First-principles data

formula & space group & system & method & remark & result \\
\hline
otherwise H-covered Si(001) with a (2×1) reconstruction & - & reaction GeCl4(g) → GeCl3* + Cl* (dissociative adsorption) at the two atoms of one dimer (bare Ge and bare Ge), 2.36 nm² cell & r2SCAN+rVV10 & this method missed its lab check on barriers & activation barrier (from the adsorbed state) 0.19 eV; transition-state energy (relative to the separated reactants) -0.25 eV; reverse barrier 2.32 eV; overall barrier (largest rise from any state to a later one) 0.19 eV \\
pseudomorphic Pt on bare cubic TaN(100) & - & 1 monolayer & r2SCAN+rVV10 & depends on the slab's thickness, as the crystal is unstable; includes a change of the substrate itself; a soft, vacancy-free slab, unlike the real crystal; the slab's layers can slide, which moves energies by 0.2 eV & work function 4.16 eV; shortest distance from the first layer to substrate Ta 2.54 Å; Bader charge per atom of the first layer -0.60 e; magnitude of the top layer's Hirshfeld spin moment per atom 0.00 μB; top layer's d-band centre relative to the Fermi level -2.73 eV \\
amorphous multicomponent oxide with In, Ga and Zn cations in a mole ratio of 4:2:3 & - & Zn atom (bonded to 4 O; to 5 O without the defect; 3.47 Å from the defect) at an O vacancy holding two H (charge 0; as two H on metals; the missing O was bonded to 4 In; nearest metals In at 2.1 Å, In at 2.2 Å, In at 2.6 Å, In at 2.6 Å and In at 3.3 Å) & r2SCAN & such values missed their lab check; a learned potential made the glass; the sign means little, as η is near 1 & quadrupole coupling C_Q of ⁶⁷Zn 16.4 MHz; field-gradient asymmetry η 0.94 \\
low-density a-InGaZnO$_4$ (ρ = 5.53 g/cm³) & - & O atom (bonded to 2 In and 1 Zn at 1.97 to 2.09 Å), defect-free, quenched sample 1 & HSE06 on r2SCAN geometries & such values missed their lab check; a learned potential made the glass & quadrupole coupling C_Q of ¹⁷O 4.48 MHz \\
germanium (Ge) & - & V$_{\mathrm{Ge}}$ defect, in its lowest form at each charge & HSE06 & the spin is unsure; a charge isn't stable at this strain & transition level above the valence band top at -2% biaxial strain in the (001) plane in the most favourable orientation (0/-1) 0.509 eV \\
Al & Fm-3m & in uniaxial strain normal to (110), lateral lattice held & r2SCAN & past the first instability in r2SCAN & in-plane normal stress (along [001], at the highest stress, positive in tension) 10.6 GPa; in-plane normal stress (perpendicular to [001] in the plane, at the highest stress, positive in tension) 9.57 GPa; shortest Al-Al distance (among the unstrained crystal's neighbours, at the highest stress) 2.82 Å; longest Al-Al distance (among the unstrained crystal's neighbours, at the highest stress) 3.67 Å \\
adsorbed BCl$_3$ on a hydroxylated monoclinic HfO$_2$($\bar{1}$11) slab with 2.3 terminal OH, 2.3 bridging OH and 2.3 H$_2$O per square nanometre & - & coverage 0.76 per nm², intact & RPBE-D3//r2SCAN+rVV10 & not checked against measurements; partly dissociated, with a bond stretched by over 18%; a bond of the surface opens & adsorption energy (negative if bound) -1.65 eV \\
a-In-Zn-O (cation ratio In:Zn = 1:3) & - & In atom (bonded to 4 O; to 5 O without the defect; 2.09 Å from the defect) at an O vacancy holding one H (charge +1; as H on metal; the missing O was bonded to 3 In and 1 Zn; nearest metals Zn at 2.0 Å, In at 2.1 Å, In at 2.2 Å, In at 2.7 Å and Zn at 2.8 Å) & LAK on r2SCAN geometries & such values missed their lab check, which had only other elements; a learned potential made the glass & quadrupole coupling C_Q of ¹¹⁵In -285 MHz \\
non-crystalline Si$_3$N$_4$ with areal densities of 4.3 fluorine atoms/nm² and 4.3 NH groups/nm² & - & etch step (*N)2SiF2 + HF(g) + HF(g) → (*N)SiF3 + *NH + HF(g) (HF breaking the Si-N back bond, with a second HF as the proton's relay; once the site has reacted with 1 HF), at the Si that starts bonded to F at 1.58, F at 1.58, N at 1.72 and N at 1.74 Å, whose 1.72 Å bond breaks, 1.16 nm² cell & r2SCAN+rVV10 & not checked against measurements; a better way to the gas may need less; its edge-sharing tetrahedra may be unusually reactive; one patch of a glass that a learned potential made; one site of one small amorphous model; the surface is metastable, as it has a lower form & desorption energy of the gaseous product 0.79 eV \\
0°-aligned MoSe$_2$ homobilayer with a lateral offset midway between those of AbA BcB and AbA CaC stacking & - & sites lettered from the bottom, anions in capitals, doped by two symmetric gates, carriers at 300 K, atoms held fixed & rev-vdW-DF2 with spin-orbit coupling & not checked against measurements & electronic free energy relative to AbA BcB stacking with 3×10¹³ electrons per cm² 17.33 meV per unit cell \\
Sr-doped m-ZrO$_2$ (P21/c, 6.25% cation substitution, 3.12% of O sites vacant for charge compensation, dopants filling successive cation planes normal to the polar-phase c axis) & - & stress-free, Zr30Sr2O62 cell & LDA & not checked against measurements & mean optical permittivity 5.15 \\
bare NiSi(010) surface, indexed in Pnma with b as the shortest axis & - & reaction HfCl4 → HfCl3* + Cl* at a full inhibitor layer of aniline (bound by aniline → C6H6N* + H*; 2.7 per nm²), less one molecule per cell,, 1.13 nm² cell & r2SCAN+rVV10 & other bonds change too; the slab has a lower form & reacting Hf-Cl distance at the transition state 3.11 Å; reacting Hf-Si distance at the transition state 2.71 Å; reacting Cl-Si distance at the transition state 2.17 Å \\